Pb3 Pt2 (space group P$\bar{3}$m1) by r2SCAN+rVV10 -> volume 24.0 Å³ per atom
Al4 Pr1 Sm1 Th1 (space group Imm2) by r²SCAN -> formation energy -0.46 eV per atom
C3 Mo2 Tb2 (31$\bar{1}$) surface (space group C2/m) by RPBE -> adsorption energy of H by RPBE -0.88 eV, adsorption energy of N by RPBE -0.95 eV, adsorption energy of H less that of N by RPBE 0.07 eV
HT-TiPtGe (112) surface by r²SCAN -> surface energy 1.63 J/m²